Calculated properties

SnPbSSe, sheet by DFT (PBEsol) → mixing enthalpy ΔH_mix with respect to Sn2SSe and Pb2SSe in the same 2D structure -0.777 meV atom⁻¹
Pb3SnS2Se2, ultrathin sheet by WC (remark: doubtful: it includes the strain energy of another functional's geometry) → mixing enthalpy ΔH_mix with respect to Sn2SSe and Pb2SSe in the same 2D structure 4.103 meV atom⁻¹